Calculated properties

Calculations on rhombohedral N$_{13}$Si$_{4}$Ti$_{7}$ (#166) with DFT-r2SCAN yield a formation enthalpy of -1.6 eV per atom. Calculations on orthorhombic CuSe$_{3}$TlZr (#63) (temperature: 900, bands: hse06, carriers: holes, doping: 19) with strained cells' stresses (r2SCAN) yield a longitudinal modulus M passed to AMSET of 71 GPa. Calculations on hexagonal Al$_{5}$Nb$_{3}$O$_{12}$ (#194) with r2SCAN+rVV10 yield a crystal density of 5.12 g/cm3, a decomposition energy ΔE$_{d}$ (compound minus competing phases) of 18 meV atom⁻¹ and a cohesive energy of 6.73 eV per atom. With DFT-HSE06, we obtain for orthorhombic Al$_{2}$As$_{4}$Zn$_{3}$ (#38) a volume of 21 Å³ per atom. With r2SCAN+rVV10, we obtain for rhombohedral O$_{3}$Sr$_{4}$ (#166) a crystal density of 4.51 g/cm3, a decomposition energy ΔE$_{d}$ (compound minus competing phases) of 96 meV atom⁻¹, a cohesive energy of 4.84 eV per atom and a D(E$_{F}$) of 0.31 per eV per atom. Calculations on a tetragonal In$_{2}$Pd$_{5}$Zn$_{2}$(201) slab (#123) with DFT-r2SCAN yield a surface energy σ of 1.2 J m-2. Calculations on cubic HfPd$_{6}$Y (#225) with DFT-r2SCAN yield a crystal density of 11.48 g/cm3, a decomposition energy ΔE$_{d}$ (compound minus competing phases) of 1 meV atom⁻¹, a cohesive energy of 5.28 eV per atom and a D(E$_{F}$) of 0.14 per eV per atom. With DFT-PBEsol, we obtain for HfWN3 (R-3) a volume of 12 Å³ per atom. Calculations on hexagonal CsF$_{9}$NaO$_{2}$Y$_{3}$ (#187) with r2SCAN+rVV10 yield a total magnetic moment per atom of 0.0 Bohr magnetons per atom. Calculations on triclinic AgLiLu$_{2}$Mg$_{8}$S$_{12}$ (#1) with DFT-r2SCAN yield a bulk modulus B$_{0}$ of 76 GPa. With linear response in r2SCAN, we obtain for D022 Pd$_{3}$Ta an electron-phonon mass enhancement parameter λ at the r2SCAN level of 0.18. With r2SCAN+U, we obtain for orthorhombic NiO$_{2}$Pd (#47) a G of 46 GPa and a Young's modulus (Y) of 128 GPa.